DFT results

With PBEsol, we obtain for a neutral Co monovacancy (site 1 of 2) in tetragonal RhCo3Al4 [P4/mmm, no. 123] (relative to the pure elements, supercell of 32 atoms) (remark: doubtful) a formation energy E_f of 1.5 eV.

Calculations on Sn3Ge4Se2Te5 [Cm] with HSE06 yield a calculated largest energy gap near the Fermi level of 0.384 eV and a calculated HOMO-LUMO gap of 0.384 eV.

Calculations on trigonal BaSrGa4O8 [P-31m, no. 162] with PBEsol yield a calculated largest energy gap near the Fermi level of 2.784 eV and a calculated HOMO-LUMO gap of 2.784 eV.

With HSE06, we obtain for Zn at the Si position (3-fold site) in trigonal Yb3Si5 [P31m, no. 157] (site fraction 1/15) a mean density of states in a window of roughly ±0.4 eV centred on E_F of 0.413 states/eV per atom.

With HSE06, we obtain for the (10-10) surface of Pb6STe5 [P-3m1] (7.8 Å film) an E_vac − E_CBM of 4.0 eV.

With r2SCAN+D3(BJ)-ATM, we obtain for the (010) orthorhombic Nb2IrPdSi2 surface [Pmc21, no. 26] (22.0 Å thin film) a γ_surf of 3.1 J/m2.

With HSE06, we obtain for Sb at the Pt position (site 1 of 2) in trigonal TiSn2Pt2Se10 [P3m1, no. 156] (site fraction 1/6) (remark: doubtful) a total spin moment m_s of the cell of 0.500 μ_B and a largest local spin magnetic moment μ_spin of 0.082 μ_B.

With PBEsol, we obtain for the (100) tetragonal Hf4VN4 surface [I4/m, no. 87] (6.9 Å thin film) a mean nearest-neighbour distance of 2.088 Å, a slab thickness between the outermost nuclei of 6.330 Å and a minimum distance between any two atoms of 1.923 Å.

With r2SCAN, we obtain for triclinic In4AlN2As3 [P1, no. 1] a mean density of states in a window of roughly ±0.4 eV centred on E_F of 0.105 states/eV per atom.

Calculations on orthorhombic MgLa2Zn4In3 [C222, no. 21] with optB88-vdW yield a mean density of states in a window of roughly ±0.4 eV centred on E_F of 0.414 states/eV per atom.

With r2SCAN+SOC, we obtain for monoclinic SnPt2STe3Se2 [Cm, no. 8] (remark: doubtful: it includes the strain energy of another functional's geometry) an enthalpy of formation of -0.3 eV/atom.

With PBEsol, we obtain for Zr at the Nb position in tetragonal TaNb2Mo5 [I4/mmm, no. 139] (site fraction 1/8) an energy of substitution of 0.4 eV.